[r²SCAN+rVV10] TbYSb₂ (P3̄m1, #164), (202̄1) facet: work function = 3.85 eV
[r2SCAN meta-GGA] beta-Li₃PO₄ (Pmn2₁, #31): rigidity modulus = 46 GPa, Young's modulus = 115 GPa
[r²SCAN+rVV10] BaSr₃In₂O₆Cl₂ (P2₁, #4): mass density = 5.37 g/cm³, energy relative to competing phases = 24 meV/atom, energy of cohesion = 5.02 eV/atom
[r²SCAN+rVV10] HfGeSe₃ (R3̄, #148), (112̄3) facet: E_surf = 0.37 J m⁻²